First-principles data

Sr4Po3S (No. 221) was studied in PET-MAD-S 1.6 (machine-learned potential) (remark: doubtful: the cell and its end members may not have kept one structure), where its mixing energy relative to SrPo and SrS in the Fm-3m structure equals 98.82 meV/atom. Sr2PoS (No. 123) was studied in optB88-vdW, where its mixing energy relative to SrPo and SrS in the Fm-3m structure equals 150.4 meV/atom.